Task: estimate the r²SCAN+rVV10 shifted to the HSE06 gap result for PbInClF2 in P21/m, No. 11.
Answer: lowest photon energy with direct absorption coefficient α_dir ≥ 1 μm⁻¹ 3.47 eV, calculated offset of the absorption onset above the band gap 0.29 eV, lowest photon energy with direct absorption coefficient α_dir ≥ 10 μm⁻¹ 3.59 eV, direct-transition absorption coefficient α(589 nm) 0.00 per μm and ideal solar conversion efficiency of a 0.5 micron thick PV cell without phonon-assisted absorption 1.3 %

Q: What does r²SCAN+U+rVV10 shifted to the HSE06 gap give for KFeCl4 in Pnna?
A: The RI (long-wavelength limit) is 1.74, the high-frequency relative permittivity is 3.01, the refractive index n (λ = 589 nm) is 1.79, the long-wavelength Δn is 0.020, the birefringence at 589 nm is 0.025 and the Abbe number V_d is 16.

Task: estimate the r²SCAN+U result for VO(OH) in Pnma, No. 62.
Answer: DOS effective mass m_d* of the conduction band 4.2 m₀, effective density of states for electrons at T = 300 K 2.1e+20 cm⁻³, energy separation to the next conduction band of the same spin 0.00 eV, separation between E_c↑ and E_c↓ 1.39 eV, hole effective mass 3.1 m₀ and hole DOS effective mass 3.4 m₀

Task: estimate the r²SCAN+U result for CsCrV2O7 in P2/c, No. 13.
Answer: B/G ratio 1.65, longitudinal sound velocity 5.25 km/s, transverse sound velocity 3.04 km/s, average sound velocity 3.37 km/s, Debye temperature θ_D 424 K and theoretical minimum κ_L 1.1 W/m-K

Q: What does r2SCAN give for MnCuAuZn in F-43m?
A: The reflectivity at 450 nm is 31 %, the reflectivity at 550 nm is 58 %, the reflectivity at 633 nm is 74 % and the reflectivity at 650 nm is 75 %.

Q: What does r2SCAN give for Pd2SbTe in P-6m2, No. 187?
A: The mean atomic volume is 21.3 Å3/atom.

Task: estimate the r2SCAN result for La2GaAl2Si in P-6m2, No. 187.
Answer: magnitude of C_Q(Ga) 10.6 MHz, position of the highest-frequency peak in the gallium NQR spectrum 5.29 MHz, EFG V_zz (Si) -1.23 ×10²¹ V/m² and EFG asymmetry (Si) 0.00

Q: What does r2SCAN give for GdPd5As in P4/mmm, No. 123?
A: The NN Pd–As separation is 2.52 angstrom and the NN Gd–Pd separation is 2.90 angstrom.

Q: What does r²SCAN shifted to the HSE06 gap give for zincblende LaN?
A: The RI (long-wavelength limit) is 2.61, the high-frequency relative permittivity is 6.81, the refractive index n (λ = 589 nm) is 2.84, the lowest photon energy with direct absorption coefficient α_dir ≥ 1 μm⁻¹ is 3.20 eV, the calculated offset of the absorption onset above the band gap is 1.03 eV and the lowest photon energy with direct absorption coefficient α_dir ≥ 10 μm⁻¹ is 3.27 eV.

Q: What does r²SCAN+rVV10 give for C14H18Fe in P-1, No. 2?
A: The heat of formation is -0.05 eV atom⁻¹.

Q: What does r2SCAN give for Hf2VFeAl2 in Amm2, No. 38?
A: The average Bader volume of Hf is 16.3 Å^3, the average Bader volume of V is 14.9 Å^3, the average Bader volume of Fe is 19.6 Å^3 and the average Bader volume of Al is 15.5 Å^3.

Q: What does r²SCAN shifted to the HSE06 gap give for Na2Ga2O2SeS in Pm, No. 6?
A: The index of refraction at 589 nm approximately perpendicular to the bc-plane is 1.89, the principal index of refraction at λ = 589 nm with vibration direction 7° from c is 1.97 and the index of refraction along b at a wavelength of 589 nm is 2.16.